DFT results

Compound & System & Theory & Remark & net number of Ru atoms deposited per unit area per cycle at 100 °C [atoms/nm²] & net number of Ru atoms deposited per unit area per cycle at 200 °C [atoms/nm²] \\
\hline
two-step thermal ALD of Ru on Ru(0001), with a [RuCl2(CO)3]2 dose followed by a N2H4 dose & doses: 10 Pa for 2 s then 100 Pa for 10 s, with 5 s purges & a mean-field microkinetic model on r2SCAN+rVV10//rev-vdW-DF2 (worse than guessing on published processes) & this model missed its lab check; depends on steps whose barriers are unknown; the model has no sink for the precursor's carbon, so any that stays limits growth; no growth of Ru; that may be false, as this functional puts deposition too far uphill & 0.00 & 0.00 \\